Computed values

[r2SCAN meta-GGA] trigonal scandium nickel phosphide (ScNi₂P₂) (P3̄m1): c-axis resistivity scaling figure of merit (ρ0λ) = 11.70 10⁻¹⁶ Ω m²
[r2SCAN meta-GGA] rhombohedral scandium indium sulfide (Sc₂InS) (R3m): c-axis resistivity scaling figure of merit (ρ0λ) = 35.61 10⁻¹⁶ Ω m²
[r2SCAN meta-GGA] tetragonal yttrium scandium indium nitride (YSc₂InN) (P4/mmm): c-axis resistivity scaling figure of merit (ρ0λ) = 21.20 10⁻¹⁶ Ω m²
[r2SCAN meta-GGA] hexagonal lanthanum iridium germanide (LaIrGe) (P6₃/mmc): c-axis resistivity scaling figure of merit (ρ0λ) = 15.32 10⁻¹⁶ Ω m²
[r2SCAN meta-GGA] trigonal intermetallic Cu₂AuIn₂ (P3m1), fixed Ni₂AuIn₂ cell: c-axis resistivity scaling figure of merit (ρ0λ) = 15.12 10⁻¹⁶ Ω m²
[DFT (PBEsol)] trigonal indium antimonide (In₃Sb₂) (P3̄m1): c-axis resistivity scaling figure of merit (ρ0λ) = 34.13 10⁻¹⁶ Ω m²
[r2SCAN meta-GGA] tetragonal intermetallic SrCuZn (P4/nmm): c-axis resistivity scaling figure of merit (ρ0λ) = 33.80 10⁻¹⁶ Ω m²
[r2SCAN meta-GGA] rhombohedral lanthanum aluminum sulfide (La₂Al₂S) (R3̄m): c-axis resistivity scaling figure of merit (ρ0λ) = 30.02 10⁻¹⁶ Ω m²
[r2SCAN meta-GGA] tetragonal calcium zinc gallium silicide (CaZn₂GaSi) (I4̄m2): c-axis resistivity scaling figure of merit (ρ0λ) = 72.82 10⁻¹⁶ Ω m²
[r2SCAN meta-GGA] tetragonal strontium gallium silicide (SrGaSi) (I4₁md): c-axis resistivity scaling figure of merit (ρ0λ) = 20.16 10⁻¹⁶ Ω m²
[r2SCAN meta-GGA] Nb2SiSb3 (P-4m2): c-axis resistivity scaling figure of merit (ρ0λ) = 45.45 10⁻¹⁶ Ω m²
[DFT (PBEsol)] tetragonal intermetallic MgZrAg (P4/nmm): c-axis resistivity scaling figure of merit (ρ0λ) = 17.36 10⁻¹⁶ Ω m²
[DFT (PBEsol)] tetragonal intermetallic Au₄Li (I4/mmm): c-axis resistivity scaling figure of merit (ρ0λ) = 14.66 10⁻¹⁶ Ω m²
[DFT (PBEsol)] tetragonal intermetallic SrGa₃Al (I4mm): c-axis resistivity scaling figure of merit (ρ0λ) = 50.54 10⁻¹⁶ Ω m²
[DFT (PBEsol)] tetragonal lanthanum rhodium germanide (LaRh₂Ge₂) (I4/mmm): c-axis resistivity scaling figure of merit (ρ0λ) = 10.14 10⁻¹⁶ Ω m²
[DFT (PBEsol)] tetragonal intermetallic HfCd (P4/nmm): c-axis resistivity scaling figure of merit (ρ0λ) = 17.80 10⁻¹⁶ Ω m²
[r2SCAN meta-GGA] TiNiSb (P63mc): c-axis resistivity scaling figure of merit (ρ0λ) = 10.19 10⁻¹⁶ Ω m²
[r2SCAN meta-GGA] tetragonal intermetallic Mg₃Ir₂Ag (P4/mmm): c-axis resistivity scaling figure of merit (ρ0λ) = 14.50 10⁻¹⁶ Ω m²
[r2SCAN meta-GGA] tetragonal intermetallic PtCuGa₄ (P4/mmm): c-axis resistivity scaling figure of merit (ρ0λ) = 10.39 10⁻¹⁶ Ω m²
[WC] Be (P63/mmc): c-axis resistivity scaling figure of merit (ρ0λ) = 23.62 10⁻¹⁶ Ω m²
[r2SCAN meta-GGA] tetragonal tin telluride (SnTe) (P4₂/mmc): c-axis resistivity scaling figure of merit (ρ0λ) = 10.24 10⁻¹⁶ Ω m²
[r2SCAN meta-GGA] tetragonal Mo₂LaSi₂C (P4/mmm): c-axis resistivity scaling figure of merit (ρ0λ) = 17.26 10⁻¹⁶ Ω m²
[DFT (PBEsol)] hexagonal intermetallic Au₅In (P6̄2m): c-axis resistivity scaling figure of merit (ρ0λ) = 8.424 10⁻¹⁶ Ω m²
[r2SCAN meta-GGA] trigonal platinum iridium nickel silicide (PtIrNi₂Si₂) (P3m1): c-axis resistivity scaling figure of merit (ρ0λ) = 15.66 10⁻¹⁶ Ω m²